Simulation summary

Formula, Case, Method, Remark, Result
CH3NCCH2 adsorbed on Al/Cu-terminated η2-CuAl(001) (axes b < c < a), -, detailed balance with unit sticking on rev-vdW-DF2, this method missed its lab check on binding energies, log10 of the desorption rate constant in s⁻¹ (200 °C) -9.8; log10 of the desorption rate constant in s⁻¹ (300 °C) -4.8; log10 of the desorption rate constant in s⁻¹ (400 °C) -1.3
cyclic surface species cyclo[C(CH2CH3)(SiI3)CHCHCHCH] on the mixed cobalt/silicon-terminated CoSi2(110) face, -, detailed balance with unit sticking on optB88-vdW//rev-vdW-DF2, the same calculation in rev-vdW-DF2 missed its lab check on binding energies, log10 of the desorption rate constant in s⁻¹ (200 °C) 5.0; log10 of the desorption rate constant in s⁻¹ (300 °C) 7.3; log10 of the desorption rate constant in s⁻¹ (400 °C) 8.8
adsorbed AlHF2 on Al-terminated NiAl(100), -, detailed balance with unit sticking on r2SCAN+rVV10//rev-vdW-DF2, the same calculation in rev-vdW-DF2 missed its lab check on binding energies, log10 of the desorption rate constant in s⁻¹ (200 °C) -12.9; log10 of the desorption rate constant in s⁻¹ (300 °C) -7.6; log10 of the desorption rate constant in s⁻¹ (400 °C) -4.0
Al(N(CH3)2)2I adsorbed on the aluminum-terminated (110) face of D0₂₃-type ZrAl3, -, detailed balance with unit sticking on optB88-vdW//rev-vdW-DF2, "the same calculation in rev-vdW-DF2 missed its lab check on binding energies; some starts fell apart, so it may be short-lived", log10 of the desorption rate constant in s⁻¹ (200 °C) -12.1; log10 of the desorption rate constant in s⁻¹ (300 °C) -6.5; log10 of the desorption rate constant in s⁻¹ (400 °C) -2.6
CH2CHCHCO adsorbate on the Al/Ru-terminated RuAl(110) facet, -, detailed balance with unit sticking on r2SCAN+rVV10//rev-vdW-DF2, the same calculation in rev-vdW-DF2 missed its lab check on binding energies; the slab's lower magnetic state isn't used, log10 of the desorption rate constant in s⁻¹ (200 °C) -14.4; log10 of the desorption rate constant in s⁻¹ (300 °C) -8.5; log10 of the desorption rate constant in s⁻¹ (400 °C) -4.4
AlH2(Me-amd) adsorbed on Al-terminated Ni2Al3(10-11), "Me-amd: N,N'-dimethylacetamidinate", detailed balance with unit sticking on rev-vdW-DF2, this method missed its lab check on binding energies, log10 of the desorption rate constant in s⁻¹ (200 °C) -9.4; log10 of the desorption rate constant in s⁻¹ (300 °C) -4.1; log10 of the desorption rate constant in s⁻¹ (400 °C) -0.3
Al(Me-amd)I2 adsorbed on Al-terminated θ-CuAl2(001), "Me-amd: N,N'-dimethylacetamidinate", detailed balance with unit sticking on rev-vdW-DF2, this method missed its lab check on binding energies, log10 of the desorption rate constant in s⁻¹ (200 °C) -0.4